Simulation summary

antiperovskite Mn3InN (Pm-3m) / r2SCAN+rVV10 / elongation of the Wulff shape 1 / Wulff shape flatness 1 / Wulff area ratio A_{hkl}/A_total for the dominant form 59 % / ⟨γ⟩_Wulff 1.355 J m-2 / formation energy of a 5-nanometer particle -0.224 eV per atom / sphericity Ψ of the equilibrium particle shape 0.93
Ag24NiP23S24 (Cm) / r²SCAN / modulus of rigidity 17 GPa / modulus of elasticity 46 GPa
CaAu2Si(150) surface (Cmcm) / r²SCAN / surface energy per unit area 0.78 J m-2
Ti5NbC3 (C2/m), (021) surface / r²SCAN / surface energy per unit area 2.75 J m-2
Ta2AuAl3(11-22) surface (P63/mmc) / r²SCAN / surface energy per unit area 2.16 J m-2
In2GeSe (I-42d) / GGA-PBEsol / V/N 29.3 A^3/atom
ordered CuTe0.5Se1.5 (Cc) / HSE06+D3 / E_f -0.10 eV per atom
Zr3AsTe3(001) surface (P21/m) / r²SCAN (remark: on (001), O next to Zr, H to Te and Zr) / kinetic barrier to dissociation of surface-bound H2O with the r2SCAN meta-GGA 1.14 eV / activation barrier E_a for dissociative adsorption of H2O(g) calculated with the r2SCAN functional 0.34 eV / r²SCAN transition state energy for dissociative chemisorption of H2O 0.341 eV
Fe3Ni4Ga (I4/mmm) / r²SCAN / E_f -0.16 eV per atom
Pr15ScI16O80 (C2) / r²SCAN / ρ_calc 5.51 g/cm^3 / formation energy with respect to competing phases 64 meV atom⁻¹
Pd3Au5(112) surface (P-4m2) / RPBE / E_ad of H using RPBE -0.24 eV
Sc2PCl2 (P-3m1) / r²SCAN / compression modulus 27 GPa